{"formula": "α-cristobalite SiO2(101) surface with 4.9 single silanol groups per nm²", "case": "band of the bend of CH bonded to two C and Ru (mixed with the C-C stretch of CH bonded to two C and Ru; the highest in wavenumber of 6 such; 2 modes per cell) at the reacting site before the step O-Ru(C5H5)(CO)2* + H2O → O-Ru(OH)(CO)2* + CpH (earlier: RuCpEt(CO)2 binds at O-H and loses Et as C2H6), A_cell = 1.6 nm²", "xc": "GGA-PBEsol", "remark": "such values missed their lab check in r2SCAN+rVV10", "mean harmonic wavenumber weighted by IR intensity [cm^-1]": 1408}